First-principles data

DFT-HSE06 run on Y2PdGa in P4/mmm, (110) surface, 12.4 Å film finished: computed band gap = 0.00 eV
DFT-PBEsol run on CuAu₃(112̄0) surface in R3̄m, 8.5 Å thick layer finished: computed band gap = 0.00 eV [experiment: bulk CuAu3 (ordered L1_2, Pm-3m): band gap 0 eV (metallic, no gap)]
DFT-r2SCAN run on ScCuAlIn in Pmmm finished: computed band gap = 0.00 eV
mBEEF run on Al₂Ni₂Co(001) surface in I4/mmm, 21.5 Å thick layer finished: computed band gap = 0.00 eV
HISS run on V₂Ti₂C₃(010) surface in C2/m, 7.5 Å thick layer finished: computed band gap = 0.00 eV
DFT-PBEsol run on Zn₄AgLa₅(110) surface in P4/mmm, 10.5 Å thick layer finished: computed band gap = 0.00 eV
DFT-PBEsol run on AlFe₄VSi₂ in R3̄m finished: computed band gap = 0.26 eV
DFT-HSE06 run on MgCd3Zn2S6 in P31m, (10-10) surface, 12.0 Å film finished: computed band gap = 3.14 eV
r2SCAN+D3(BJ) run on Pd₃Rh₂ in R3̄m finished: computed band gap = 0.00 eV
N12-SX run on CaCu9Cd2, (100) film, about 8 Å thick, with Hg for the outermost Cd finished: computed band gap = 0.00 eV
evGW0@PBEsol run on In₈SeS₇ in R3m finished: computed band gap = 1.67 eV
HSE12 run on Nb₄Se₇S in P3m1 finished: computed band gap = 0.00 eV
rVV10 run on WTaS₃Te in Cm, atomically thin sheet, 1 monolayer finished: computed band gap = 0.00 eV
DFT-PBEsol run on NiPt₂Co₃Si₃(112̄0) surface in P3m1, 5.7 Å thick layer finished: computed band gap = 0.00 eV
DFT-HSE06 run on ZnNiIrTa(100) surface in I4̄m2, 3.9 Å thick layer finished: computed band gap = 0.00 eV
HISS run on Ag₂SrTe₂(101̄1) surface in P3̄m1, 10.6 Å thick layer finished: computed band gap = 2.31 eV
HSE12 run on PbMgSe₂(100) surface in C2/m, 4.0 Å thick layer finished: computed band gap = 3.12 eV
DFT-HSE06 run on Ir₂RuY₄(101̄1) surface in R3̄m, 8.1 Å thick layer finished: computed band gap = 0.00 eV
HISS run on Cu₂MnV₆Ti₆ in Fmmm finished: computed band gap = 0.00 eV
DFT-r2SCAN run on InBiTe in Pnma finished: computed band gap = 0.86 eV
DFT-r2SCAN run on MoW₅Nb₄ in P4/mmm finished: computed band gap = 0.00 eV
DFT-HSE06 run on KNOF₂(100) surface in Pnma, 6.9 Å thick layer finished: computed band gap = 5.14 eV
HISS run on Fr4RbBr5 in Immm, (010) surface, 10.9 Å film finished: computed band gap = 5.41 eV
DFT-PBEsol run on C40 VSi2 in P6222, (11-20) surface, 9.8 Å film finished: computed band gap = 0.00 eV [experiment: bulk VSi2 (P6222): band gap 0 eV (a metal, no gap)]